Simulation summary

## MnTe2 in P-3m1
rVV10 results
density of states within about 0.4 eV of the Fermi level: 0.649 states/eV per atom
spin polarisation near the Fermi level: -0.10 %
largest spin moment on one atom: 3.320 μB
expt.: MnTe2 (cubic, Pa-3): ordered moment = 5 μB (for Mn, 4.2 K)

## Hf3GaN2 in #194, C_N center, substitution level 1/16
HSE06 hybrid DFT results
density of states within about 0.4 eV of the Fermi level: 0.312 states/eV per atom

## Hf2Ni3CuAl2 in #156, Fe_Ni center (next to 3 Al, 1 Cu, 4 Hf and 3 Ni), doped with 16.7% iron
optB88-vdW results
density of states within about 0.4 eV of the Fermi level: 0.610 states/eV per atom

## TaNb2Al in #123, Mo_Ta center, substitution level 1/8
DFT (PBEsol) results
density of states within about 0.4 eV of the Fermi level: 0.700 states/eV per atom

## CaPt2ZnSi in #129, neutral Zn_i center, 30-atom supercell
DFT-LDA results
density of states within about 0.4 eV of the Fermi level: 0.412 states/eV per atom

## TaMoS4 in P-6m2, Cl substituting for S (next to 3 Mo), 1 in 16
rev-vdW-DF2 results
density of states within about 0.4 eV of the Fermi level: 0.463 states/eV per atom

## Mo3Ni2N in P4132, neutral N vacancy, 24-atom cell
HSE06 hybrid DFT results
density of states within about 0.4 eV of the Fermi level: 0.519 states/eV per atom

## TiRh7 in #225, neutral Rh_Ti center, 32-atom supercell
TASK results
density of states within about 0.4 eV of the Fermi level: 1.044 states/eV per atom

## RhIr2Te6 in C2/m, Bi substituting for Te (next to 3 Ir), 4.17% Bi
r2SCAN+SOC results
density of states within about 0.4 eV of the Fermi level: 0.294 states/eV per atom

## Sr2Ag4GaSn3 in C222
r2SCAN-L results
density of states within about 0.4 eV of the Fermi level: 0.461 states/eV per atom

## ThIrSi3 in I4mm, under -2% of biaxial strain in the (001) plane (on the ordered crystal's own axes)
r2SCAN meta-GGA results
density of states within about 0.4 eV of the Fermi level: 0.348 states/eV per atom

## MgHfZn2 in Fm-3m, Au substituting for Zn, 1 in 16
HISS results
density of states within about 0.4 eV of the Fermi level: 0.244 states/eV per atom

## Mg2Ni3B in #166, neutral Mg_Ni center, 24-atom supercell
DFT-LDA results
density of states within about 0.4 eV of the Fermi level: 0.442 states/eV per atom

## Sr3MgAl8 in #160, neutral Va_Mg center, 48-atom supercell
r2SCAN meta-GGA results
density of states within about 0.4 eV of the Fermi level: 0.488 states/eV per atom

## ScPt5P in P4/mmm, neutral P vacancy, 28-atom cell
r2SCAN meta-GGA results
density of states within about 0.4 eV of the Fermi level: 0.453 states/eV per atom

## Pt4Pd5In4 in P-1, neutral Pd-on-Pt antisite (site 1 of 2), 26-atom cell
optB88-vdW results
density of states within about 0.4 eV of the Fermi level: 0.425 states/eV per atom

## Pt7Cu2 in #162, neutral Va_Cu center, 27-atom supercell
r2SCAN+SOC results
density of states within about 0.4 eV of the Fermi level: 1.019 states/eV per atom

## In7N3P3As in #8, Si_In center (site 1 of 7), doped with 14.3% silicon
HSE06 hybrid DFT results
density of states within about 0.4 eV of the Fermi level: 0.134 states/eV per atom

## Co3Al2Si in #123, Sn_Al center, substitution level 1/8
rMS-RPBEl results
density of states within about 0.4 eV of the Fermi level: 0.309 states/eV per atom
spin polarisation near the Fermi level: 49.90 %
net spin moment of the cell: 6.638 μB
largest spin moment on one atom: 0.686 μB

## Hf2AlGa5 in #65
r2SCAN meta-GGA results
density of states within about 0.4 eV of the Fermi level: 0.283 states/eV per atom
energy of mixing from HfGa3 and HfAl3 in the I4/mmm structure: 24.25 meV/atom

## YCuSi in Pmmm, Ga substituting for Si, 1 in 8
SOGGA results
density of states within about 0.4 eV of the Fermi level: 0.535 states/eV per atom

## Zr3TiAs4 in #156, neutral Va_As center (site 2 of 4), 32-atom supercell
SG4 results
density of states within about 0.4 eV of the Fermi level: 0.451 states/eV per atom

## Fe2Co5Ni5 in #12, neutral H_i center, 36-atom supercell
vdW-DF-cx results
density of states within about 0.4 eV of the Fermi level: 1.052 states/eV per atom
spin polarisation near the Fermi level: -56.89 %
net spin moment of the cell: 49.28 μB
largest spin moment on one atom: 2.710 μB

## TiAu2 in #139, As_Au center, substitution level 1/18
r2SCAN meta-GGA results
density of states within about 0.4 eV of the Fermi level: 0.553 states/eV per atom
spin polarisation near the Fermi level: 17.89 %
net spin moment of the cell: 4.379 μB
largest spin moment on one atom: 0.827 μB